First-principles data

compound	symmetry	system	functional	remark	result
zinc blende indium phosphide	-	Y_In, charge state q = 0	r2SCAN meta-GGA	-	onsite force constant Φ_ii of the yttrium atom along any direction 9.7 eV/Å²
alpha-gallium oxide	R-3c	Y_Ga, charge state q = 0	r2SCAN meta-GGA	-	on-site IFC of Y (softest axis) 15.3 eV/Å²; Y self-force constant in the principal direction of intermediate stiffness 24.6 eV/Å²; largest eigenvalue of the on-site force-constant matrix of Y 24.6 eV/Å²
ZnInGaO₄ (indium gallium zinc oxide)	R3m	Y_In, modeled as ordered, uncharged defect	r2SCAN meta-GGA	-	on-site IFC of Y (softest axis) 8.8 eV/Å²; Y self-force constant in the principal direction of intermediate stiffness 18.2 eV/Å²; largest eigenvalue of the on-site force-constant matrix of Y 18.2 eV/Å²
rutile tin dioxide	P4₂/mnm	Y_Sn, q = -1	DFT (PBEsol)	-	on-site IFC of Y (softest axis) 10.9 eV/Å²; Y self-force constant in the principal direction of intermediate stiffness 18.3 eV/Å²; largest eigenvalue of the on-site force-constant matrix of Y 22.3 eV/Å²
4H-silicon carbide	P6₃mc	Y_Si, 4H polytype, quasicubic silicon site, -1 charge state	DFT (PBEsol)	from a small supercell, whose images affect the defect strongly	on-site IFC of Y (softest axis) 18.8 eV/Å²; Y self-force constant in the principal direction of intermediate stiffness 21.6 eV/Å²; largest eigenvalue of the on-site force-constant matrix of Y 21.6 eV/Å²
beta-silicon nitride	P6₃/m	Y_Si, q = -1	r2SCAN meta-GGA	-	on-site IFC of Y (softest axis) 20.8 eV/Å²; Y self-force constant in the principal direction of intermediate stiffness 25.0 eV/Å²; largest eigenvalue of the on-site force-constant matrix of Y 31.3 eV/Å²
cubic indium arsenide	F-43m	Y_In, charge state q = 0	DFT (PBEsol)	the host's gap nearly or wholly closes in this functional	onsite force constant Φ_ii of the yttrium atom along any direction 8.6 eV/Å²